First-principles data

Compound	Symmetry	Functional	E_f [eV atom⁻¹]
MnInF3	P-1	r²SCAN+U+rVV10	-2.43
La3O3Cl	R-3	r2SCAN	-3.22
NiCuAu	Cmcm	r2SCAN	0.05
SrLa2Pt	R-3m	r2SCAN	-0.60
Na3Ce2YS6	C2/m	r2SCAN	-2.11
Ti4AuGeN2	P-6m2	r2SCAN	-1.26
La4FeAu	C2/c	r2SCAN	-0.21
TlCoCrF6	Cm	r²SCAN+U	-2.60
NaAgBr4	P21/c	r²SCAN+rVV10	-0.71
PtCrSe4	C2/m	r²SCAN+rVV10	-0.53
YReB4	Pbam	r2SCAN	-0.64
Li2EuHfF8	I-4	r2SCAN	-3.81
C5H6N2O2S	P-1	r²SCAN+rVV10	-0.33
LaCuGa	Pnma	r2SCAN	-0.50
Ba2CaAl	Imm2	r2SCAN	-0.07
Ti2SnTaO8	Cmmm	r²SCAN+U	-2.90